Simulation summary

HSE predicts that a neutral Zn vacancy (site 1 of 3) in LaZn4 in Cmcm (30-atom cell, Zn-rich) (remark: doubtful: it includes the strain energy of another functional's geometry) has a formation energy of 1.24 eV.
GGA-PBEsol predicts that a neutral Cd_Mg center (site 2 of 2) in magnesium cadmium zinc sulfide Mg2CdZn3S6 in Cm (24-atom cell, μi = μi(pure element)) (remark: doubtful: it relaxed to a cell whose proportions differ from the given one's by over 8%) has a formation energy of 1.62 eV.
MACE-MPA-0 (machine-learned potential) gives a neutral V_Zr center in zirconium niobium boride ZrNbB2 in Amm2 (28-atom cell, μi = μi(pure element)) a formation energy of 4.22 eV.
HSE predicts that a neutral V_In center in Ba2Pd3In intermetallic in R-3m (24-atom cell, μi = μi(pure element)) (remark: doubtful: it includes the strain energy of another functional's geometry) has a formation energy of 1.48 eV.
r²SCAN+rVV10 gives a neutral V_Al center (14-fold site) in Rh2NiAl3 intermetallic in P4/mmm (24-atom cell, μi = μi(pure element)) a formation energy of 2.65 eV.
r²SCAN+SOC gives a neutral Cu vacancy (site 1 of 4) in PtPd2Cu9 in P4/mmm (48-atom cell, from the pure elements) (remark: doubtful: it includes the strain energy of another functional's geometry) a formation energy of 1.39 eV.
GGA-PBEsol predicts that a neutral Ir-on-Rh antisite (next to 2 Ir and 10 Rh) in IrRh3 in Pmmm (32-atom cell, Ir-rich) has a formation energy of -0.03 eV.
r²SCAN+D4 predicts that a neutral V_Cu center (2-fold site) in copper indium aluminum oxide Cu4In3AlO8 in C2/m (32-atom cell, μi = μi(pure element)) (remark: doubtful: it includes the strain energy of another functional's geometry) has a formation energy of 1.34 eV.
PET-MAD-S 1.6 (machine-learned potential) gives a neutral V_La center (site 2 of 3) in La5Si2Te in Fmmm (32-atom cell, μi = μi(pure element)) (remark: doubtful: this method may have relaxed the cell to another structure than the given one) a formation energy of 1.82 eV.
GGA-PBEsol predicts that a neutral Pb-on-Se antisite in Pb2SeTe in P4/nmm (32-atom cell, from the pure elements) (remark: doubtful) has a formation energy of 2.51 eV.
HSE predicts that a neutral Hf vacancy (site 1 of 2) in Hf4ZrTiN6 in P3 (36-atom cell, from the pure elements) (remark: doubtful: it includes the strain energy of another functional's geometry) has a formation energy of 3.66 eV.
PET-OMAD-S (machine-learned potential) gives a neutral Ge-on-C antisite in SnGe7C2 in I-4m2 (50-atom cell, from the pure elements) a formation energy of -2.44 eV.
BLYP predicts that a neutral V_P center in LiMnPO4 in Cmcm (28-atom cell, μi = μi(pure element)) (remark: not the ground state; doubtful: it includes the strain energy of another functional's geometry) has a formation energy of 5.62 eV.
PET-OMat-S (machine-learned potential) gives a neutral V_Sr center in SrRh2Sn2 intermetallic in P4/nmm (30-atom cell, μi = μi(pure element)) a formation energy of 3.17 eV.
GGA-PBEsol gives a neutral O_i center in Zr8C3N2 in C2/m (26-atom cell, μi = μi(pure element)) a formation energy of -5.88 eV.
PET-MAD-S 1.6 (machine-learned potential) predicts that a neutral Se-on-Te antisite (site 1 of 2) in La8Bi3Te4Se in R-3m (32-atom cell, from the pure elements) has a formation energy of -0.34 eV.